DFT results

Compound, Space group, Method, Result
orthorhombic TlAgNpSe₃, Cmcm, r²SCAN+rVV10, Ag–Se nearest-neighbor distance 2.59 Å; Np–Se nearest-neighbor distance 2.85 Å; Tl–Se nearest-neighbor distance 3.26 Å
orthorhombic Y₃NiZn, Fmmm, DFT (r2SCAN), formation energy per atom -0.25 eV/atom
orthorhombic Ba₃ThSe₅S₂, Imm2, hybrid DFT (HSE06), calculated smallest direct gap 2.62 eV; calculated SOC-corrected band gap 2.43 eV; calculated minimum direct band gap with spin-orbit coupling 2.57 eV
monoclinic ordered Mg₀.₅Zn₀.₅Zr, Cm, DFT (r2SCAN), magnitude of e²qQ/h at the Zn site 12.1 MHz; highest nuclear quadrupole resonance frequency of zinc 3.61 MHz
monoclinic La₅CoRh, P2₁/m, DFT (r2SCAN), La 5d orbital occupancy per atom 2.2; mean energy of the filled lanthanum 5d states measured from the Fermi level -1.49 eV; La 4f orbital occupancy per atom 0.2; mean energy of the filled lanthanum 4f states measured from the Fermi level -1.56 eV; Co 3d orbital occupancy per atom 7.9; mean energy of the filled cobalt 3d states measured from the Fermi level -1.73 eV
triclinic C₁₉H₁₆N₂OS, P1, r²SCAN+rVV10, n-type DOS effective mass 4.7 m_0; electron effective density of states (Nc) at 300 K 2.6e+20 per cm³; CB1–CB2 separation 0.98 eV; hole effective mass 22 m_0; density of states effective mass of holes 15 m_0; Nv at 300 K 1.5e+21 per cm³
tetragonal RhPt₂Cu₅, I4/mmm, DFT (r2SCAN), shortest Cu–Cu distance 2.60 Å; Pt–Cu nearest-neighbor distance 2.60 Å; Rh–Cu nearest-neighbor distance 2.60 Å
monoclinic CaCuGe₂O₆, P2₁/c, hybrid DFT (HSE06), calculated bandgap 4.15 eV